AlBi₂GaO₈ (space group #71) was studied in vdW-DF3-opt2, where its shear modulus (Hill average) equals 75.95 GPa, its Young's modulus (Hill average) equals 198.0 GPa, its highest zone-centre vibration of the computed cell equals 671.7 cm⁻¹, its Poisson's ratio (Hill average) equals 0.304, its longitudinal speed of sound in a polycrystal equals 5.966 km/s and its transverse speed of sound in a polycrystal equals 3.168 km/s.
Ga2SiS (space group I-42d) was studied in hybrid DFT (HSE06), where its computed widest gap near the Fermi level equals 2.109 eV and its computed gap between filled and empty levels equals 2.109 eV.
The (100) facet of AlCu₂InSe₄ (space group #121) (8.5 Å film) was studied in hybrid DFT (HSE06), where its computed band gap equals 1.23 eV.
A neutral interstitial fluorine atom in Cs₂MnSe₂ (space group #72) (30-atom cell) was studied in DFT-PBEsol (remark: not the ground state), where its net spin moment of the cell equals 29 μB and its largest spin moment on one atom equals 4.228 μB.
The (11-20) surface of Ti3MoC4 (space group R-3m) (4.6 Å film) was studied in DFT (r2SCAN), where its density of states within about 0.2 eV of the Fermi level equals 0.465 states/eV per atom.
A neutral Pb-on-Ca antisite (site 1 of 2) in Ca2ZrPbO6 (space group R3) (40-atom cell, from the pure elements) was studied in DFT-PBEsol, where its formation energy equals 4.46 eV.
Within DFT-PBEsol, iron substituting for nickel in NiPY (space group #194) (1 in 12) is found to have a substitution energy of 1.17 eV.
Within hybrid DFT (HSE06), Si substituting for Ge in CoNi5Ge2 (space group Pbam) (1 in 8) (remark: doubtful: it includes the strain energy of another functional's geometry) is found to have a substitution energy of -0.58 eV.
Within r2SCAN+rVV10, the (110) facet of IrNi₃ (space group #123) (7.3 Å film) is found to have a magnetic moment of 0.83 μB per atom.
Within DFT (r2SCAN), lanthanum substituting for strontium in BaMnO₄Sr (space group #107) (1 in 4) (remark: doubtful) is found to have a substitution energy of -2.09 eV.
Within r2SCAN+D4, the (010) facet of AgInMg₂S₄ (space group #8) (4.1 Å film) is found to have a surface energy of 0.54 J/m².
Within DFT (LDA), hafnium substituting for niobium in F₆NbV (space group #225) (1 in 4) (remark: not the ground state) is found to have a substitution energy of -3.99 eV.
Within hybrid DFT (HSE06), niobium substituting for hafnium in C₂HfN₃Ti₄ (space group #107) (1 in 5) is found to have a density of states within about 0.4 eV of the Fermi level of 0.247 states/eV per atom.
W substituting for Ta (12-fold site) in Ta3B2 (space group P4/mbm) (1 in 18) was studied in r2SCAN+D3(BJ), where its density of states within about 0.4 eV of the Fermi level equals 0.235 states/eV per atom.
Si₄Ti₂V₃ (space group #14) was studied in hybrid DFT (HSE06) (remark: doubtful: it includes the strain energy of another functional's geometry), where its formation energy equals -0.81 eV per atom.
AlIrMgRh (space group #216) was studied in DFT-PBEsol, where its volume equals 13.8 Å³ per atom.
Within hybrid DFT (HSE06), carbon substituting for oxygen in LiNbO3-type O₃SnZn (1 in 24) is found to have a computed widest gap near the Fermi level of 2.191 eV, a computed gap between filled and empty levels of 2.191 eV, a net spin moment of the cell of 2 μB and a largest spin moment on one atom of 1.131 μB. As measured, undoped O3SnZn (R3c) has a band gap of 3.4 eV.
Within DFT (r2SCAN), the (110) surface of HfPdAgIn (space group F-43m) (9.3 Å film) is found to have a work function of 4.41 eV.
Within DFT-PBEsol, the neutral cobalt vacancy in AlCo₂Fe₂GaMn₂ (space group #115) (32-atom cell) (remark: doubtful) is found to have a mean outward shift of the defect site's first shell of neighbours of -0.106 Å and a largest shift of a host atom of 0.137 Å.
Within DFT-PBEsol, NbMoAl6 (space group C2/m) is found to have a density of states within about 0.4 eV of the Fermi level of 0.330 states/eV per atom, a spin polarisation near the Fermi level of 11.46 % and a largest spin moment on one atom of 0.373 μB.
Within DFT-PBEsol, KAuBr3 (space group C2/m) is found to have a lowest optical phonon at the zone centre (negative if imaginary) of 23.57 cm⁻¹.
The (0001) surface of MgPd4Sn2 (space group R-3m) (7.2 Å film) was studied in HISS, where its computed band gap equals 0.00 eV.
The (010) facet of BiSTe (space group #12) (6.4 Å film) was studied in DFT-PBEsol, where its work function equals 4.18 eV.
Within TASK, the (100) facet of Ni₂PtRh (space group #119) (3.6 Å film) is found to have a work function of 4.68 eV.